DFT results

CaMgNi4 [F-43m], double counting: fixed, kelvin: 600
functional: r2SCAN+DMFT at 600 K with a fixed double counting
share of the density of states projected onto magnetic ions at the poorer gap edge in dynamical mean-field theory (0 if there is no gap or a wide band sets it): 0.00 %